Computed values

M06-2X run on CdI2-type silicon disulfide, at 2 GPa finished: calculated band gap = 4.38 eV
GW (G₀W₀@PBEsol) run on ZrSc₂SrO₆ (P4/mmm) finished: calculated band gap = 2.42 eV
GW (G₀W₀@HSE06) run on rubidium lithium molybdate (P6₃) finished: calculated band gap = 7.33 eV
r²SCAN run on Zr2CoNiSb2 (P-4m2) finished: calculated band gap = 0.00 eV